{"formula": "MgPd7Te2", "sg": "I4/mmm", "case": "neutral Pd vacancy (8-fold site), 30-atom cell", "xc": "PBEsol", "density of states within about 0.4 eV of the Fermi level [states/eV per atom]": 0.474}
{"formula": "tetragonal Ta2MoRh9", "sg": "P4/mmm, no. 123", "case": "neutral missing Ta atom, periodic cell with 48 atoms", "xc": "HSE06", "density of states within about 0.4 eV of the Fermi level [states/eV per atom]": 0.438}
{"formula": "orthorhombic Y4AlS3", "sg": "Cmmm, no. 65", "case": "In atom occupying an Al lattice site, 1 of 4 replaced", "xc": "HSE03", "density of states within about 0.4 eV of the Fermi level [states/eV per atom]": 0.320}
{"formula": "tetragonal Rh3CuAl2", "sg": "P4/mmm, no. 123", "case": "neutral Cu on the Rh site (8-fold site), periodic cell with 24 atoms", "xc": "HSE06", "density of states within about 0.4 eV of the Fermi level [states/eV per atom]": 0.267}
{"formula": "rhombohedral In3Se4", "sg": "R-3m, no. 166", "case": "Ta atom occupying an In lattice site (6-fold site), 8.33% Ta doping", "xc": "r2SCAN+rVV10+SOC", "density of states within about 0.4 eV of the Fermi level [states/eV per atom]": 0.341}
{"formula": "D0c Pt3Al", "case": "Pd atom occupying an Al lattice site, 1 of 8 replaced", "xc": "HSE06", "density of states within about 0.4 eV of the Fermi level [states/eV per atom]": 0.570}
{"formula": "tetragonal Pt12InSn3", "sg": "P4/mmm, no. 123", "case": "Pd atom occupying a Pt lattice site (site 1 of 5), 1 of 24 replaced", "xc": "BEEF-vdW", "density of states within about 0.4 eV of the Fermi level [states/eV per atom]": 0.451}
{"formula": "orthorhombic Sc2Cu2Al2InSn", "sg": "Cmmm, no. 65", "xc": "HSE06", "density of states within about 0.4 eV of the Fermi level [states/eV per atom]": 0.363, "energy of mixing from ScCuAlSn and ScCuAlIn in the Pmmm structure [meV/atom]": -5.434}
{"formula": "Hf2V2C3N", "sg": "Pmmm", "xc": "rev-vdW-DF2", "density of states within about 0.4 eV of the Fermi level [states/eV per atom]": 0.538}
{"formula": "rhombohedral La4Zn3Ga", "sg": "R-3m, no. 166", "xc": "r2SCAN+SOC", "density of states within about 0.4 eV of the Fermi level [states/eV per atom]": 0.906}
{"formula": "orthorhombic Sr2Ga3", "sg": "Fdd2, no. 43", "case": "Sn atom occupying a Ga lattice site (10-fold site), 1 of 18 replaced", "xc": "HSEsol", "density of states within about 0.4 eV of the Fermi level [states/eV per atom]": 0.380}
{"formula": "L12 Ni3Ge", "sg": "Pm-3m", "xc": "r2SCAN", "density of states within about 0.4 eV of the Fermi level [states/eV per atom]": 0.649}
{"formula": "AlB2-type ZrB2", "xc": "LDA", "density of states within about 0.4 eV of the Fermi level [states/eV per atom]": 0.101}
{"formula": "hexagonal Zr6TeSe5", "sg": "P-62m, no. 189", "xc": "HISS+SOC", "density of states within about 0.4 eV of the Fermi level [states/eV per atom]": 0.274, "energy of mixing from ZrTe and ZrSe in the P63/mmc structure [meV/atom]": 25.45}
{"formula": "orthorhombic Mg3RhAg", "sg": "Cmcm, no. 63", "case": "neutral missing Rh atom, periodic cell with 30 atoms", "xc": "HSE06", "density of states within about 0.4 eV of the Fermi level [states/eV per atom]": 0.316}
{"formula": "CaAgCu4", "sg": "F-43m", "case": "neutral Ag-on-Ca antisite, 24-atom cell", "xc": "r2SCAN+SOC", "density of states within about 0.4 eV of the Fermi level [states/eV per atom]": 0.318}